Simulation summary

With r2SCAN, we obtain for L12 TaIr₃ a mean on site force constant (Ta) of 213 N/m and a mean on site force constant (Ir) of 263 N/m. Calculations on Na2TeO4 (space group Pbcn) with r2SCAN yield an isochoric specific heat at 298 K of 0.568 J/(g K). Calculations on Ga₄SiO₈ (space group C2/m) (300 K) with r2SCAN yield a median speed (heat carriers along the best direction) of 3.0 km/s and a median lifetime (heat carriers along the best direction) of 6.3 ps. Calculations on Ba₃MnSb₂O₆ (space group P3̄m1) with r2SCAN+U yield a rms displacement at 298 K (Ba, c) of 0.085 Å, a rms displacement at 298 K (Ba, perpendicular to c) of 0.093 Å, a rms displacement at 298 K (Mn, c) of 0.081 Å, a rms displacement at 298 K (Mn, perpendicular to c) of 0.079 Å, a rms displacement at 298 K (Sb, c) of 0.074 Å and a rms displacement at 298 K (Sb, perpendicular to c) of 0.077 Å. Calculations on MgSb2Se4 (space group C2/m) with r2SCAN+rVV10 yield a nearest neighbours (Sb–Se) of 2.62 Å and a nearest neighbours (Mg–Se) of 2.72 Å. With r2SCAN+rVV10, we obtain for CsGdS₂ (space group R3̄m) (600 K) a median free path (heat carriers) of 12 nm, a median speed (heat carriers) of 2.0 km/s and a median lifetime (heat carriers) of 5.3 ps. Calculations on Na₂AgP₂O₇ (space group C2/c) (300 K) with r2SCAN yield a lattice thermal conductivity within one 100 nm grain (a) of 1.3 W/(m K), a lattice thermal conductivity within one 100 nm grain (b) of 1.1 W/(m K) and a lattice thermal conductivity within one 100 nm grain (c) of 1.5 W/(m K). With PBEsol, we obtain for MnAu₄ (space group I4/m) a current weighted mean free path at 300 K of 33 nm and a currents spin polarisation towards the majority of 65 %.